Simulation summary

| crystal | case | theory | remark | result |
|---|---|---|---|---|
| 2H-AlN | oxygen at the nitrogen position, charge state -1, O relaxed off-center | r2SCAN + T-matrix | not checked against measurements; the defect's scattering is probably a little low; a weak resonance can come from the cell's size | resonance frequency for phonon scattering 2.6 THz |
| gas-phase conversion of Rh(acac) into RhH(acac)(OH) by oxidative addition of H2O | acac: acetylacetonate | transition-state theory with Eckart tunneling on ωB97M-V//ωB97X-D3(BJ) | this method missed its lab check on rates; a ground state's spin is unsure; needs a change of spin, so may be far slower; may be far slower at low pressure | log₁₀ k∞ at 100 °C (singlet PES, k∞ in cm³ molec⁻¹ s⁻¹) -15.6; log₁₀ k∞ at 200 °C (singlet PES, k∞ in cm³ molec⁻¹ s⁻¹) -15.3; log₁₀ k∞ at 300 °C (singlet PES, k∞ in cm³ molec⁻¹ s⁻¹) -15.1; log₁₀ k∞ at 400 °C (singlet PES, k∞ in cm³ molec⁻¹ s⁻¹) -14.9 |